Simulation summary

| Crystal | Symmetry | Functional | Formation energy [eV per atom] |
|---|---|---|---|
| GaAl3Pt4Ge4 | P-43m, No. 215 | AM05 | -0.61 |
| ZrLa2N3 | P-3m1, No. 164 | PBEsol | -1.54 |